| crystal | system | functional | remark | ε(+1/-1) − E_VBM, In0.5Ga0.5As [eV] | trap depth below the In0.5Ga0.5As conduction band edge, +1/-1 transition [eV] | +1/-1 trap level above the valence band edge of amorphous Al2O3 [eV] | E_CBM(a-Al2O3) − ε(+1/-1) [eV] |
|---|---|---|---|---|---|---|---|
| interstitial H near the interface of Al2O3 on cation-terminated In0.5Ga0.5As(001) | 5.1 Å into the amorphous Al2O3 from interface 1, the upper cation-terminated (001) face of In0.5Ga0.5As against Al2O3, bonded to 1 O at charge +1, bonded to 2 Al at charge -1 | hybrid DFT (HSE06) | one site in one model; one charge is only metastable; includes a wider rearrangement of the stack; this method missed its lab check | 2.19 | -1.67 | 4.33 | 1.11 |